## bare TiO$_2$ anatase (101) surface, surface Ti atom (bonded to 5 O, and to O of the adsorbate; 0.8 Å below the adsorbate-free surface's top heavy atom) beside adsorbed atomic O, adsorbed at an areal density of 0.86/nm²
PBEsol ΔSCF on r2SCAN+rVV10 geometries results
remark: its calibration, in a metal, may not carry over; less sure for a transition metal in a compound
Ti 2p3/2 binding energy (referenced to the vacuum level of the adsorbate-free surface, calibrated to one measured line): 462.84 eV

## freestanding AlN thin film with (11-20) orientation and 10 cation layers derived from the wurtzite structure (P63mc), double-sided H$_2$O adsorption, 4 per side per 27 Å² cell
r2SCAN+rVV10 results
remark: not checked against measurements; some molecules are loosely bound and turn easily; sensitive to the arrangement of H; the k-mesh can miss a band edge
two-surface average ionization energy (IE): 6.03 eV
mean of the top- and bottom-surface EAs: 1.04 eV

## reaction SiH3Cl* → SiH2Cl* + H* on Si-terminated PtSi(011) (axes b < a < c) precovered with 4.4 PF3 per nm², surface cell area 1.58 nm²
rev-vdW-DF2 results
remark: this method missed its lab check on clean surfaces' barriers; the layer has a lower arrangement that the search missed; counts from the reactant's rearranged layer; the search may have missed a lower arrangement of the layer; the clean surface was searched harder than the layer
transition-state destabilization relative to the clean surface, both energies referenced to the gas (positive = less stable): -0.19 eV

## tetragonal zirconium silicate in No. 141, lithium at the silicon position ($\mathrm{Li_{Si}}$)
r2SCAN with HSE06 band edges + a polaron self-interaction correction results
remark: an unsure finite-size correction; such peaks were too low in GaN
emission peak energy for radiative electron capture in charge state -2: 2.76 eV

## 6-atom Cu cluster on H-passivated Si(110) with one H per surface Si atom, lowest-energy isomer identified, without surface reaction
PBEsol results
remark: the same calculation in r2SCAN+rVV10 missed its lab check; includes a change of depth between the clusters; a larger cell may hold a lower, longer shape; rests on an intact structure that is metastable against reacting with the surface
fragmentation energy into adsorbed clusters of 4 and 2 atoms: 1.67 eV

## Pca2₁ ZrO$_2$:N (3.12% anion-site substitution, 1.56% of O sites vacant for charge compensation), (111) film at -2% biaxial strain (Zr$_{32}$O$_{61}$N$_2$ cell), uniform switching through the Pbcm phase, oxygen moving across the cation layers
LDA results
remark: the same calculation in r2SCAN+rVV10 missed its lab check; real films switch at far lower fields
ideal coercive field from the steepest point of the switching energy profile, forward: 15.4 MV/cm
intrinsic coercive field from the maximum slope of the switching path, backward: 16.1 MV/cm

## adsorbate-free InP(110), band of the antisymmetric C-H stretch of CH3 bonded to Si (6 modes per cell) at the reacting site after the step SiMe3(NMe2) → SiMe3* + NMe2*, cell area 1.5 nm²
r2SCAN+rVV10 results
remark: the product may have lower forms
position of the band's lowest-lying mode in the harmonic approximation: 3066 cm-1
highest harmonic frequency in the band: 3114 cm-1
harmonic frequency (E ⊥ surface): 3079 cm-1
harmonic vibrational frequency (E ∥ surface): 3089 cm-1

## aqueous-phase oxidation of SiH(SiH$_3$)$_2$-SiH$_3$ (a model cluster for silicon) by HO$_2$⁻ at the Si-Si bond, 6 extra explicit H2O, [etchant] = 1 M, multistep oxidation pathway
ωB97M-V/SMD//B3LYP-D4 results
remark: this method missed its lab check; the change with temperature is unreliable
maximum Gibbs energy rise from the reactants or any minimum to a later transition state at 80 °C: 70.6 kJ/mol
log10 of the reaction rate per bond in 1/s from the Eyring equation at 80 °C with 1 M etchant: 2.4

## hexagonal La2O3 in P-3m1, N on O's site next to N on O's site, charge +2, spin 1, on the O site with 6 La at a mean 2.73 Å and the O site with 4 La at a mean 2.39 Å, about Cs symmetry, nucleus: N with 1 N at 1.26 Å and 6 La at 2.69 to 3.08 Å, part of the defect and with the most spin
HSE06 results
nitrogen-14 hyperfine interaction tensor eigenvalue closest to zero: -13.0 MHz
¹⁴N A-tensor eigenvalue of intermediate magnitude: 18.4 MHz
¹⁴N HFC tensor principal value of greatest magnitude: 19.6 MHz
core-polarization contribution to the ¹⁴N isotropic hyperfine coupling constant: -20.6 MHz

## zinc-blende GaAs in F-43m, interstitial B, charge -1, no free-carrier scattering, 1e20 defects/cm³, 300 K, relaxation-time approximation
r2SCAN + T-matrix and Boltzmann transport results
remark: this method missed its lab check on dopants that give free carriers; the defect's scattering is probably a little low
vibrational frequency below which modes carry 50% of the phonon heat flux: 1.1 THz
phonon MFP at 50% thermal conductivity accumulation: 180 nm

## fluorinated monoclinic HfO2(001), with 7.6 bridging F per nm², N atom (bonded to N and O) of intact adsorbed N2O, coverage 0.95 per nm²
HSE06 ΔSCF on r2SCAN+rVV10 geometries results
remark: its lab check passed, but had no case like this; one of several forms of this termination; the surface is metastable, as it has a lower form; less sure, as electrons probably drifted into a level that the hole pulls down
N 1s binding energy (referenced to the vacuum level of the adsorbate-free surface, calibrated to one measured line): 412.19 eV

## HfSiO4 in I41/amd, Al on Si's site next to N on O's site, charge +3, C1 symmetry
HSE06 at r2SCAN's lattice results
d(N–O) at the defect: 1.150 Å

## (101)-oriented alpha-cristobalite SiO$_2$ with 4.9 Q3 Si-OH surface sites per nm², band of the Si-O stretch of OH bonded to Si (mixed with the bend of OH bonded to Si; motion of the slab's own bonds; the lower in wavenumber of 2 such; 2 modes per cell) at the reacting site after the step O-HfBr3* + H2O → O-HfBr2(OH)* + HBr (earlier: HfBr4 binds at O-H and loses Br as HBr), cell area 1.6 nm²
rev-vdW-DF2 results
remark: not checked against measurements; the product may have lower forms
infrared intensity per cell for polarization perpendicular to the surface: 180 km/mol

## rutile SnO2 in P42/mnm, Co on Sn's site, net spin 1 μB at charge 0 and 2 μB at charge -1, in a metastable form at charge -1
DD-r2SCAN + one-dimensional multiphonon theory with HSE06 coupling results
remark: a lower electronic state was found; other routes probably dominate; such values missed their lab check badly, and real capture can be far faster
direct MPE hole capture cross section at room temperature (initial charge -1): 2.8e-20 cm²

## gas-phase H$_2$ activation by RuH$_2$(PF$_3$)$_3$ through oxidative addition to yield RuH$_4$(PF$_3$)$_3$
ωB97M-V//ωB97X-D3(BJ) results
remark: this method missed its lab check on transition metals' reaction enthalpies; a species has a lower, rearranged form
reaction Gibbs energy Δ$_r$G at 100 °C and 1 bar: -16.2 kJ/mol
reaction Gibbs energy Δ$_r$G at 200 °C and 1 bar: -3.2 kJ/mol
reaction Gibbs energy Δ$_r$G at 300 °C and 1 bar: 9.9 kJ/mol
reaction Gibbs energy Δ$_r$G at 400 °C and 1 bar: 23.0 kJ/mol

## solid Cr(C9H14Si)2 (C9H14Si has SMILES C[Si](C)(C)c1ccccc1), crystalline molecular solid of P212121 symmetry, 4 formula units per primitive unit cell
r2SCAN-D4//rev-vdW-DF2 results
remark: the same calculation in rev-vdW-DF2 missed its lab check on differences between like compounds
magnitude of the static lattice energy (vibrations neglected): 109.1 kJ/mol
enthalpy of sublimation at 298 K, estimated as the static sublimation energy minus 2RT: 104.1 kJ/mol
D4 contribution to ΔE$_{sub}$ (static): 78.6 kJ/mol